Within DFT (r2SCAN), Ba2CaO3 [C2/c, no. 15] (applied [001]–[010] shear of +1.2%) (remark: without LO-TO splitting) is found to have a highest zone-center phonon frequency of 565 cm⁻¹.

SrCaPb2TeS3 [Pm, no. 6] (at the lattice parameters of SrCaSn2TeS3) was studied in DFT-PBEsol (remark: without LO-TO splitting), where its highest zone-center phonon frequency equals 229 cm⁻¹.

Within rVV10, silver antimony sulfide [Pnma, no. 62] (remark: without LO-TO splitting) is found to have a highest zone-center phonon frequency of 311 cm⁻¹.

Pt5Cd [Cmmm, no. 65] was studied in PET-OMAD-S (machine-learned potential) (remark: without LO-TO splitting), where its highest zone-center phonon frequency equals 192 cm⁻¹.

Within DFT-PBEsol, Sn2Ge3Si3 [R3m, no. 160] (remark: without LO-TO splitting) is found to have a highest zone-center phonon frequency of 418 cm⁻¹.

Se2Te [C2] was studied in rVV10 (remark: doubtful: it relaxed to a cell whose proportions differ from the given one's by over 8%; without LO-TO splitting), where its highest zone-center phonon frequency equals 166 cm⁻¹.

Within DFT-PBEsol, In3Ga5P2As6 [R3m, no. 160] (-0.8% isotropic strain within the (0001) plane) (remark: without LO-TO splitting) is found to have a highest zone-center phonon frequency of 351 cm⁻¹.

Within DFT-PBEsol, NiInAs [P4/nmm, no. 129] (remark: without LO-TO splitting) is found to have a highest zone-center phonon frequency of 209 cm⁻¹.

DyTi2Co2 [I4/mmm, no. 139] was studied in SevenNet-0 (machine-learned potential) (remark: doubtful: it relaxed to a cell whose proportions differ from the given one's by over 8%; without LO-TO splitting), where its highest zone-center phonon frequency equals 236 cm⁻¹.

Within hybrid DFT (HSE06), CdNbIr2 [P4/mmm, no. 123] (remark: without LO-TO splitting) is found to have a highest zone-center phonon frequency of 227 cm⁻¹.

Within PET-OMat-S (machine-learned potential), CrW2 [C2/m, no. 12] (remark: without LO-TO splitting) is found to have a highest zone-center phonon frequency of 266 cm⁻¹.

Ti3NbC2 [R-3m] was studied in MACE-MPA-0 (machine-learned potential) (remark: without LO-TO splitting), where its highest zone-center phonon frequency equals 626 cm⁻¹.